We ran r2SCAN+U on F₆FeSn (P-1) and found that its m_e* (DOS) is 0.61 m₀, its conduction-band effective DOS at 300 K is 1.2e+19 cm^-3, its energy separation to the next conduction band of the same spin is 1.27 eV, its m*_DOS,h is 26 m₀, its effective density of states for holes at T = 300 K is 3.3e+21 cm^-3 and its energy offset ΔE to the next same-spin valence band is 0.00 eV.
We ran r2SCAN meta-GGA on RbNd(CO3)2 (C2/c) and found that its m_e* (DOS) is 1.3 m₀, its conduction-band effective DOS at 300 K is 3.9e+19 cm^-3, its E_CB2 − E_CB1 is 0.25 eV, its hole effective mass is 5.5 m₀, its m*_DOS,h is 7.7 m₀ and its effective density of states for holes at T = 300 K is 5.4e+20 cm^-3.
We ran r2SCAN+rVV10 on Cl₁₀Cs₃NRe₂ (I4/mmm) and found that its m_e* (DOS) is 4.9 m₀, its conduction-band effective DOS at 300 K is 2.7e+20 cm^-3, its energy separation to the next conduction band of the same spin is 0.00 eV, its hole effective mass is 20 m₀, its m*_DOS,h is 9.6 m₀ and its effective density of states for holes at T = 300 K is 7.5e+20 cm^-3.
We ran r2SCAN meta-GGA on B₃Cd₄O₁₀Yb (Cm) and found that its m_e* (DOS) is 14 m₀, its conduction-band effective DOS at 300 K is 1.3e+21 cm^-3, its energy separation to the next conduction band of the same spin is 1.73 eV, its energy offset to the CBM of the other spin channel is 1.81 eV, its hole effective mass is 5.6 m₀ and its m*_DOS,h is 7.9 m₀.
We ran r2SCAN+rVV10 on BaBr₈GeSn₂ (P2/m) and found that its m_e* (DOS) is 1.3 m₀, its conduction-band effective DOS at 300 K is 3.7e+19 cm^-3, its E_CB2 − E_CB1 is 0.08 eV, its hole effective mass is 0.57 m₀, its m*_DOS,h is 0.56 m₀ and its effective density of states for holes at T = 300 K is 1e+19 cm^-3.
When BaPdS₂ (Cmcm) is calculated with r2SCAN+rVV10, the m_e* (DOS) is 0.60 m₀, the conduction-band effective DOS at 300 K is 1.2e+19 cm^-3, the E_CB2 − E_CB1 is 1.29 eV, the hole effective mass is 1.4 m₀, the m*_DOS,h is 3.8 m₀ and the effective density of states for holes at T = 300 K is 1.8e+20 cm^-3.
We ran r2SCAN+U+rVV10 on Cl₆CoKRu (C2) and found that its m_e* (DOS) is 13 m₀, its conduction-band effective DOS at 300 K is 1.1e+21 cm^-3, its energy separation to the next conduction band of the same spin is 1.29 eV, its hole effective mass is 10 m₀, its m*_DOS,h is 7.6 m₀ and its effective density of states for holes at T = 300 K is 5.3e+20 cm^-3.
We ran r2SCAN+rVV10 on C₃H₂AgN₃O₃ (P2₁/c) and found that its m_e* (DOS) is 2.8 m₀, its conduction-band effective DOS at 300 K is 1.2e+20 cm^-3, its E_CB2 − E_CB1 is 0.00 eV, its hole effective mass is 11 m₀, its m*_DOS,h is 8.6 m₀ and its effective density of states for holes at T = 300 K is 6.3e+20 cm^-3.